{"formula": "bare amorphous HfO2", "case": "C atom (in C2H3O2; bonded to 3 H and C) of reacted acetic acid (split into C2H3O2 (on Hf) and H (on O)), coverage 0.84 per nm²", "xc": "r²SCAN on r²SCAN+rVV10 geometries", "remark": "one small patch, and a learned potential made the glass; other products may be lower", "Bader charge of C (ground state) [e]": 0.06, "Bader charge of C (with the core hole, counting its charge) [e]": -1.10, "adsorbate's gain of Bader electrons with the core hole (which overstates the charge transfer)": 0.12}
{"formula": "bare 4H-SiC(11-20)", "case": "surface C atom (bonded to 3 Si, and to Si of the adsorbate; 0.1 Å above the adsorbate-free surface's top heavy atom) beside reacted SiMe3Cl (split into C2H6ClSi (on C and Si) and CH3 (on Si)), coverage 0.93 per nm²", "xc": "r²SCAN on r²SCAN+rVV10 geometries", "remark": "other products may be lower", "Bader charge of C (ground state) [e]": -2.72, "Bader charge of C (with the core hole, counting its charge) [e]": -2.37}
{"formula": "clean TiN(100) slab", "case": "C atom (bonded to H, 2 C and Ru; one of 5 alike) of intact adsorbed RuCpEt(CO)2, 0.86 nm⁻² coverage", "xc": "r²SCAN on r²SCAN+rVV10 geometries", "Bader charge of C (ground state) [e]": -0.14, "range of the initial-state C 1s shifts over the like atoms (highest less lowest) [eV]": 0.25}